Crystal & Case & Method & Remark & Change in adsorption energy from the clean surface (positive if weaker) [eV] \\
\hline
NH$_{3}$ adsorbed on a (0001) ruthenium surface already carrying 2.5 acetylacetonate groups per square nanometer & 1.59 nm² cell, acac: acetylacetonate & r2SCAN+rVV10//rev-vdW-DF2 & the same calculation in rev-vdW-DF2 missed its lab check on clean surfaces; the clean surface's cell may differ in width & -0.18 \\
O-precovered Mo(110) (6.2 O per nm²) with adsorbed MoI$_{2}$ & 1.12 nm² cell & r2SCAN+rVV10//rev-vdW-DF2 & the same calculation in rev-vdW-DF2 missed its lab check on clean surfaces; the layer rearranges into a higher form than its reference, and a lower one may exist; a bond is so stretched that an adsorbate may be little more than its pieces; an adsorbed state may be short-lived & 1.24 \\